First-principles data

evGW0@PBEsol run on AsF3 (space group No. 40) finished: calculated smallest valence-to-conduction band gap at the same k-point = 9.514 eV, median of the energy distribution of optical transitions = 13.80 eV